A neutral C interstitial in Sr3Ca4Zn [P4/mmm] (32-atom cell, from the pure elements) was studied in hybrid DFT (HSE06) (remark: doubtful: it includes the strain energy of another functional's geometry), where its formation energy equals 0.85 eV.

Within DFT (PBEsol), neutral interstitial boron (B_i) in orthorhombic Mo5Cr3N8 [No. 25] (32-atom simulation cell, with respect to the elemental phases) (remark: doubtful: the cells may be in different spin or electronic states, so their differences needn't come from the stated change) is found to have a formation energy of 3.82 eV.